DFT results

anatase TiO$_{2}$ supercell of 8 formula units with 2 Ti replaced by Sc and 2 H added interstitially, most stable ordering identified (P$\bar{1}$), optimized at zero stress / r2SCAN+rVV10 (remark: not checked against measurements) / mean bond length of Ti: 1.939 Å / effective coordination number of Ti: 5.6 / mean bond length of Sc: 2.077 Å / effective coordination number of Sc: 5.9 / mean bond length of H: 0.977 Å / effective coordination number of H: 1